Calculated properties

## clean (110) surface of RuAl, I atom (bonded to Hf, and to Al and 2 Ru of the surface; one of 2 alike) of intact adsorbed HfI4, surface concentration Γ = 1.00 nm⁻²
RPBE ΔSCF on r²SCAN+rVV10 geometries results
remark: not checked against measurements; partly dissociated, with a bond stretched by over 18%
chemical shift of the iodine 3d5/2 binding energy relative to iodine bonded to hafnium in HfI₄ vapour, corrected by adding the work function of the adsorbate-free surface: -1.71 eV